With r²SCAN+rVV10, we obtain for PbHgS (Cmme) an average volume per atom of 26 A^3/atom.
With r²SCAN+rVV10, we obtain for Ga2GeTe (I-42d) an average volume per atom of 26 A^3/atom.
With r2SCAN, we obtain for V2Al3 (P4/m) an average volume per atom of 14 A^3/atom.
Calculations on Y3N2 (R-3m) with optB86b-vdW yield an average volume per atom of 18 A^3/atom.
With r²SCAN+rVV10, we obtain for Ti2InN (P63/mmc) an average volume per atom of 14 A^3/atom.
Calculations on ScNbN2 (P6_3/mmc) with r2SCAN yield an average volume per atom of 11 A^3/atom.
With r²SCAN+rVV10, we obtain for Li2CeP2 (P-3m1) an average volume per atom of 20 A^3/atom.